Calculated properties

At the LAK on r²SCAN geometries level, a Ga atom (bonded to 4 O; 2.83 Å from the defect) at interstitial H (charge +1; as a hydroxyl; nearest metals Ga at 2.5 Å, Ga at 2.5 Å, Ga at 2.7 Å, Ga at 2.7 Å and Ga at 2.8 Å) in amorphous In-Ga-Zn-O (In:Ga:Zn = 1:4:1) (remark: such values missed their lab check; a learned potential made the glass) shows a quadrupole coupling C_Q of ⁷¹Ga of 20.4 MHz. At the ωB97M-V/SMD//B3LYP-D4 level, Ge–Si bond cleavage in GeH(SiH₃)₂-SiH₃ (a cluster model of SiGe) by F⁻ in aqueous solution (3 additional explicit water molecules, 1 M etchant, direct pathway without adduct formation) (remark: this method missed its lab check; the change with temperature is unreliable; ωB97M-V's barriers for Ge and SiGe are far above those from measured etch rates) shows a Gibbs energy barrier at 80 °C (largest rise from the reactants or any minimum reached first) of 183.2 kJ/mol and a log10 of the Eyring rate per bond in s⁻¹ (80 °C, 1 mol/L of etchant) of -14.2. According to r²SCAN, the coincidence interface of Al(111) with Al-terminated α-Al2O3(0001) (3:1 supercell match, relative rotation 30°, with the strain (2.8% and 2.8%) applied to Al₂O₃) (remark: not checked against measurements; an idealized interface) has a work of cleaving inside the Al, leaving its interfacial layer attached of 1.74 J/m². According to r²SCAN, Er on C's site in C (Fd-3m) (charge -1) has an on-site force constant of Er (in any direction) of 41.1 eV/Å². At the r²SCAN level, Ru on Ga's site in wurtzite GaN (P63mc) (in its lowest form at each charge) (remark: not checked against measurements) shows a transition level above valence band (+1/0) of 2.01 eV, a pressure coefficient of the transition level's height above the valence band (+1/0) of 3 meV/GPa and a pressure coefficient of the transition level's depth below the conduction band (+1/0) of 33 meV/GPa. At the HSE06-D3(BJ)//r²SCAN+rVV10 level, the etch step Cl2(g) → Cl (on a further Si) + Cl (on a further Si), with the surface's Ge-Si and Ge-Si parted (the first reaction of Cl2 near the Ge-Ge back bond of (*Ge)2(*SiH)GeH) on Si0.5Ge0.5(100)-(2×1), with one H on each dimer atom (1.22 nm² cell) (remark: not checked against measurements; one random arrangement of the alloy; the path was followed in a higher electronic state) shows a reaction energy (from the separated reactants to the product) of -1.25 eV. According to r²SCAN, the 15 O atoms (those within 4 Å of the defect) at an O vacancy holding one H (charge +1; as H on metal; the missing O was bonded to 1 In, 1 Ga and 2 Zn; nearest metals Ga at 1.9 Å, Zn at 2.0 Å, In at 2.1 Å, Zn at 2.6 Å and Ga at 3.5 Å) in non-crystalline InGaZnO₄ formed by cooling at 270 kelvin per picosecond (remark: not checked against measurements; a learned potential made the glass; without the cell's charged background, about 0.2 eV higher per unit of positive charge) has a mean initial-state O 1s binding-energy shift (relative to the same atoms without the defect) of 0.13 eV. According to PBE0-D3(BJ)//ωB97X-D3(BJ), the gas-phase dissociative ionization e⁻ + Ru(EtCp)Me(CO)2 → Ru(EtCp)Me(CO) + CO⁺ + 2 e⁻ (remark: not checked against measurements) has a thermochemical threshold energy at 0 K of 16.21 eV.